Computed values

r²SCAN+U gives NiZr(BO3)2 in R-3 an energy of formation of -2.7 eV/atom.
r²SCAN predicts that BeVSi in P6_3/mmc, no. 194 has an energy of formation of -0.3 eV/atom.
r²SCAN predicts that LuKO2 in R-3m, no. 166 has a density of 6.72 g/cm³, an energy above competing phases of -166 meV/atom and a cohesive energy of 5.73 eV/atom.
r²SCAN gives NiCoZr2GeSb in I2_12_12_1, no. 24 a calculated least direct gap of 1.04 eV.